At the r2SCAN+rVV10 level, KNa2YBr6 in R3 shows a volume per atom of 32.1 A^3/atom.
According to r2SCAN meta-GGA, Cs2ZnZr2F12·6H2O in P21/c has an average Bader volume of Cs of 35.3 Å^3, an average Bader volume of Zn of 8.9 Å^3, an average Bader volume of Zr of 9.5 Å^3, an average Bader volume of O of 17.9 Å^3, an average Bader volume of H of 1.8 Å^3 and an average Bader volume of F of 16.0 Å^3.
According to r2SCAN+U, AcCr(PO4)2 in P-3 has a site-projected magnetic moment of Cr of 2.43 μ_B.
At the r2SCAN meta-GGA level, PtAgZn2 in Pmmm shows a 5d-projected electron count per Pt site in the occupied bands of 9.3, a barycentre of the filled part of the Pt 5d band referenced to the Fermi energy of -3.53 eV, a 4d-projected electron count per Ag site in the occupied bands of 9.9, a barycentre of the filled part of the Ag 4d band referenced to the Fermi energy of -5.45 eV, a 3d-projected electron count per Zn site in the occupied bands of 10 and a barycentre of the filled part of the Zn 3d band referenced to the Fermi energy of -7.72 eV.
At the r2SCAN meta-GGA level, ErAl in Pbcm shows a hyperbolic spectral bandwidth Δ(ħω) of 0.00 eV and a mean ε2 over 800–2500 nm (interband only, no Drude term) of 42.
According to r2SCAN + SOC, sodium orthotellurate in R-3 has a SOC-induced valence-band spin splitting of 0.00 meV, a k-linear spin-splitting coefficient of the valence band of 0.00 eV Å, a conduction band spin-splitting energy of 0.00 meV and a spin-splitting coefficient α_CB of 0.00 eV Å.
At the r2SCAN meta-GGA level, Mg2Au in Pnma shows a first-neighbor distance r(Mg–Au) of 2.73 angstrom.
At the r2SCAN meta-GGA level, Sr4Cu3Si in Pmm2 shows a first-neighbor distance r(Cu–Si) of 2.39 angstrom, a NN Cu–Cu separation of 2.45 angstrom, a first-neighbor distance r(Sr–Cu) of 3.06 angstrom and a first-neighbor distance r(Sr–Si) of 3.15 angstrom.
According to r2SCAN meta-GGA, YNi3B in Imma has an unscreened plasma energy of the conduction electrons of 2.51 eV, a smallest principal value of unscreened ħω_p of 2.03 eV, an energy of the lowest plasmon mode of 9.63 eV, a negative of the ratio of the real to the imaginary part of the permittivity at 633 nm of 0.41, a solar absorptance of an opaque sample of 39 % and a VLT (10 nm film) of 27 %.
At the r2SCAN meta-GGA level, Sr3RhTiO7 in I4mm shows a first-neighbor distance r(Rh–O) of 1.95 angstrom, a first-neighbor distance r(Ti–O) of 1.95 angstrom and a first-neighbor distance r(Sr–O) of 2.43 angstrom.
At the r2SCAN+rVV10 level, BaSrAuAs in F-43m shows a modulus of rigidity of 25.2 GPa, a Young's modulus E of 63.6 GPa, a transverse contraction ratio of 0.26, a density of 7.08 g/cc, a bulk modulus under hydrostatic loading of 44.9 GPa and a universal elastic anisotropy index of 0.47.
According to r2SCAN meta-GGA, InSnF4 in P-1 has a V_zz at the In nucleus of -11.4 ×10²¹ V/m², a (V_xx − V_yy)/V_zz at the In site of 0.21, an unsigned quadrupole coupling constant (QCC) of In of 213 MHz and a highest nuclear quadrupole resonance frequency of indium of 35.4 MHz.
According to r2SCAN+rVV10, LiCrP2S6 in C2/c has a hole eff. mass (17° from [10−1]) of 2.9 m₀, a hole eff. mass (b direction) of 6.8 m₀ and a hole eff. mass (13° from [101]) of 8.1 m₀.
At the r2SCAN+rVV10 level, Sr2USe4 in Pbam shows an absolute value of the spin moment μ_S at the U site (SOC included) of 1.88 μ_B.
According to r2SCAN meta-GGA, Ti8AlSb2 in C2/m has a Bader partial charge averaged over Ti sites of 0.54 e, a Bader partial charge averaged over Al sites of -1.11 e and a Bader partial charge averaged over Sb sites of -1.62 e.
At the r2SCAN+U level, Gd2V2O7 in Fd-3m shows a 11 component of the elastic stiffness tensor in Voigt notation of 345 GPa, a 12 component of the elastic stiffness tensor in Voigt notation of 134 GPa and a 44 component of the elastic stiffness tensor in Voigt notation of 80.8 GPa.